AlN(10-10), with one OH on each top Al and one H on each top N, after adsorbing 4.3 HCl per nm², simulation cell with a 0.93 nm² cross-section parallel to the surface
functional: r²SCAN+rVV10
remark: a rebuilt layer, which a real surface needn't reach; from a provisional projection; the starting surface has a lower form
average Cl–Al ICOHP of added Cl bonded to 1 Al: -7.84 eV
⟨ICOBI⟩(Cl–Al), added Cl, CN_Al = 1: 0.96